Computed values

Calculations on polar orthorhombic (Pca21) HfO2 ((011) film at -1% biaxial strain, lowest unconstrained path found for polarization reversal in 32 formula units) with DFT (LDA) (remark: not checked against measurements) yield an activation barrier for ferroelectric switching of 36.5 meV per formula unit.
Calculations on the gas-phase dissociative electron attachment e⁻ + InMe2(OH) → InMe2⁻ + OH with PBE0-D3(BJ)//ωB97X-D3(BJ) (remark: not checked against measurements) yield a 0 K thermochemical threshold energy of 2.68 eV.